DFT results

When a (10-10)-oriented surface of trigonal cobalt digermanide (CoGe<sub>2</sub>) (space group P-3m1) (slab thickness = 13.1 Å) is calculated with PBE, the density of states within about 0.2 eV of the Fermi energy is 0.610 states/eV per atom.
We ran PBEsol on monoclinic ordered Zr<sub>0.5</sub>Ti<sub>0.5</sub>Si(100) surface (space group P2<sub>1</sub>/m) (slab thickness = 10.3 Å) and found that its density of states within about 0.2 eV of the Fermi energy is 0.576 states/eV per atom.